First-principles data

[DFT-HSE06] Ga6P5Sb (Cm), neutral Ga_P center (site 3 of 3), simulation box of 36 atoms: computed occupied-unoccupied gap = 0.156 eV
[M06-HF] MnZnCr4S8 (F-43m): computed largest eigenvalue gap in the neighborhood of the Fermi level = 7.380 eV, computed occupied-unoccupied gap = 7.380 eV, maximum local spin moment = 4.572 Bohr magnetons
[DFT-PBEsol] La3V2N6(101) surface (I4/mmm), d_slab = 7.6 Å: surface energy γ = 1.33 J/m²
[DFT-r2SCAN] AgHg2BSe4(100) surface (I-4), d_slab = 11.5 Å: computed electronic band gap = 0.75 eV